Simulation summary

We ran r2SCAN+rVV10 on the Cs₂Sc₄O₇(010) surface (P2₁/c, no. 14) and found that its γ_surf is 0.31 J/m^2.

When Rb2MgO2 (Ibam) is calculated with r2SCAN+rVV10, the incompressibility is 47 GPa.

We ran r2SCAN+rVV10 on β-AgI (P6₃mc, no. 186) and found that its incompressibility is 32 GPa. Experiment gives it a bulk modulus of 24 GPa (B4, 295 K).

We ran r2SCAN+rVV10 on the Tc₃Sb₃As₄(321) surface (Im3̄m, no. 229) and found that its γ_surf is 1.11 J/m^2.

When CsNb13Bi2 (P4/nmm) (no spin) is calculated with r2SCAN+rVV10, the enthalpy of formation is -0.04 eV per atom.

We ran DFT (r2SCAN) on the (113) surface of TiNi15Si4 (P4/mmm) (no spin) and found that its electron work function is 4.82 eV.

When the Ti₅Fe₂Ru₈Sn₂Si₃(116) surface (I4/mmm, no. 139) is calculated with r2SCAN+rVV10, the electron work function is 4.11 eV.

When Sr₃Al₂N₄ (Pnna, no. 52) is calculated with a fit to the RPA's screening (on r2SCAN's bands), the inverse screening length is 1.32 Å⁻¹.

When HgAl₁₆Sn₇O₃₂ (Pm, no. 6) is calculated with r2SCANh, the theoretical E_gap is 2.48 eV.

When CaY₈Mn₇O₂₄ (P1̄, no. 2) is calculated with r2SCAN+U, the theoretical E_gap is 0.60 eV.

When Ca5LaNi9 (P31m) is calculated with r2SCAN+rVV10, the magnetic moment is 0.00 μ_B/atom.

When LiY4AlSi2 (Pmm2) is calculated with DFT (r2SCAN), the magnetic moment is 0.09 μ_B/atom.

When SrY₁₁Zn₂S₁₀ (P2₁/m, no. 11) is calculated with DFT (r2SCAN), the modulus of rigidity (G) is 51 GPa and the modulus of elasticity in tension is 127 GPa.

We ran DFT (r2SCAN) on the Ba₃NTe(101̄0) surface (P6₃/mmc, no. 194) and found that its electron work function is 2.32 eV.

When the MgAl₃SnN₅(310) surface (I4̄, no. 82) is calculated with DFT (r2SCAN) (remark: may be polar), the γ_surf is 2.21 J/m^2.

When KLa3NiPtTe3 (P-3m1) is calculated with r2SCAN+D4, the mass density is 6.48 g/cc, the ΔE vs. competing phases is 76 meV per atom and the DOS(EF) is 0.43 per eV per atom.